cubic perovskite KCuF3 by PBEsol => formation energy -2.07 eV atom⁻¹
Hf3SSe4Te (P3m1) by PBE+D3(BJ) => lattice parameter a 3.714 Å, unit-cell parameter c 18.45 Å, density ρ 7.617 g/cm³, average nearest-neighbor distance ⟨dNN⟩ 2.662 Å
trigonal InGa2BN4 (P3m1), P = 12 GPa by PBE0@PBE => computed lowest direct bandgap 2.901 eV
cubic TaNiSi (F-43m) by PBE => atomic volume 15.2 Å³ per atom